According to MS2, the (101̄1) face of Ca₃N₂ [P3̄m1] (8.9 Å film) has an electron affinity χ of 1.57 eV.
According to PBEsol, the (100) surface of CoNi3Cu2 [Pmn21] (4.9 Å film) has a γ_surf of 2.48 J/m².
According to r2SCAN, the (100) face of Ga₃NAsSb [Imm2] (7.5 Å film) has a near-Fermi-level density of states (DOS, window half-width ≈ 0.2 eV) of 0.128 states/eV per atom.
According to r2SCAN, the (001) face of Ag₈In₂Sn [C2/m] (12.7 Å film) has an average distance from each atom to its closest neighbor of 2.881 Å, a film thickness measured between the outermost atomic centers of 11.78 Å and a shortest interatomic contact of 2.803 Å.
At the HISS+SOC level, the (110) surface of In2PBi [I-42d] (8.9 Å film) shows a calculated band gap E_g of 1.15 eV.
According to r2SCAN, a neutral Zn vacancy in Mg3Pt4Zn [I4/mmm] (32-atom cell) has an average displacement of first-nearest-neighbor atoms away from the defect site of -0.025 Å and a maximum change in position of a host atom of 0.110 Å.
At the r2SCAN level, neutral interstitial boron (Bᵢ) in SrCu [Pnma] (32-atom cell) shows a near-Fermi-level density of states (DOS, window half-width ≈ 0.4 eV) of 0.554 states/eV per atom.
At the Stillinger-Weber (force field) level, CdZn₅Se₄TeS [P3] shows a B_0 of 72 GPa.
At the HSE06 level, the (010) face of Pd₄Au₃Sn₂ [C2/m] (6.2 Å film) shows an E_vac − E_F of 4.64 eV.
At the LDA level, a neutral antimony self-interstitial (Sbᵢ) in Sn₄Sb₃Te [Cmmm] (32-atom cell) shows a near-Fermi-level density of states (DOS, window half-width ≈ 0.4 eV) of 0.424 states/eV per atom.
According to PBEsol, a nitrogen dopant on an oxygen site (NO) (next to 1 Cd and 3 Zn) in CdZn₅O₆ [C222] (1 in 12) has a calculated energy separation between the highest filled and lowest empty states of 0.000 eV.
At the HSE06 level, Mg₂NiS₃O [Amm2] (remark: doubtful: it includes the strain energy of another functional's geometry) shows an enthalpy of mixing ΔH_mix from the Cmmm end members Mg₂NiO₄ and Mg₂NiS₄ of 109.9 meV per atom.
At the r2SCAN level, the (11-20) surface of Ti2SnN [R3m] (6.1 Å film) shows a near-Fermi-level density of states (DOS, window half-width ≈ 0.2 eV) of 0.537 states/eV per atom.
At the r2SCAN+SOC level, a gallium dopant on an indium site (Ga_In) in NbVInC [P3̄m1] (12.5% Ga) shows a near-Fermi-level density of states (DOS, window half-width ≈ 0.4 eV) of 0.549 states/eV per atom.
At the PBEsol level, TiTaWMo [F4̄3m] shows a near-Fermi-level density of states (DOS, window half-width ≈ 0.4 eV) of 1.165 states/eV per atom.
At the PBEsol level, a gallium dopant on an aluminum site (GaAl) (site 2 of 3) in FeAl₆ [Cmcm] (1 in 24) shows a near-Fermi-level density of states (DOS, window half-width ≈ 0.4 eV) of 0.344 states/eV per atom.
According to HSE06, a (100) thin film of K₂CaBr₄ (about 12 Å thick (on the ordered crystal's own axes)) has a calculated band gap E_g of 5.33 eV.
At the PBEsol level, the (100) face of Sr₂NiH₅ [I4mm] (5.2 Å film) shows a near-Fermi-level density of states (DOS, window half-width ≈ 0.2 eV) of 0.328 states/eV per atom.
At the r2SCAN level, Sr2PtZn [P21/m] shows a length of lattice vector a of 6.162 Å, a length of lattice vector b of 4.448 Å, a lattice parameter c of 8.813 Å, a density of 6.327 g cm⁻³, an average distance from each atom to its closest neighbor of 2.867 Å and an angle β between the conventional lattice vectors a and c of 108.8 deg.
According to SevenNet-l3i5 (machine-learned potential), a neutral vacant silver site (VAg) in CaAg₂Ge₂ [I4/mmm] (25-atom cell, from the pure elements) has a defect formation energy of 0.58 eV.
According to PBEsol, the (100) face of HfCuSiAs [P4/nmm] (7.2 Å film) has a γ_surf of 1.83 J/m².
According to r2SCAN+rVV10, CdSn3At8 [Pm] has a Cd–neighbour distance averaged over the 6 closest atoms of 3.116 Å and a Sn–neighbour distance averaged over the 6 closest atoms of 3.254 Å.
At the HSE06 level, La₂Ir₄AsP₃ [P4̄m2] shows a near-Fermi-level density of states (DOS, window half-width ≈ 0.4 eV) of 0.300 states/eV per atom.
According to HSE06, the (112̄0) face of Zr₄SnPN₂ [P6̄m2] (5.0 Å film) has a near-Fermi-level density of states (DOS, window half-width ≈ 0.2 eV) of 0.416 states/eV per atom.